Calculated properties

At the DFT-r2SCAN level, Cd3NiCr8S16 (Cmc21) shows a largest atomic moment of 2.80 μB and a magnetisation of 0.49 T. At the r2SCAN+rVV10 level, Y2TaTe5 (P312) (remark: the magnetic order is undecided) shows a net magnetic moment of 0.0 μB/atom.